Calculated properties

Measurements on Cu2O (Pn-3m) find an electron affinity of 3.1 eV (approximate value). HSE12s gives the (110) surface of Cu2O in Cmcm (13.1 Å film) an electron affinity (EA) of 4.4 eV.
HSE06 predicts that a Mg dopant on a Sc site in Sc2Mn3Al in #166 (1 of 8 replaced) (remark: doubtful: the cell isn't fully relaxed) has a substitution energy of 0.7 eV.